DFT results

Calculations on a threefold-coordinated Ga with a dangling bond, bonded to two As and one O, near the interface of Al$_2$O$_3$ on the cation-terminated In$_{0.5}$Ga$_{0.5}$As(001) surface (0.5 Å into the In0.5Ga0.5As from interface 1, the upper cation-terminated (001) face of In0.5Ga0.5As against Al2O3, total charge 0, reaction: among the atoms of Ga-H + HCl, a step that breaks Cl-H and forms In-Cl, Al-O and H-H) with RPBE (remark: one path at one site in one model; the H2 is bound to the site; the products have a lower arrangement; not checked against measurements) yield a final-state energy relative to the isolated neutral passivated site and gas-phase HCl of 0.67 eV.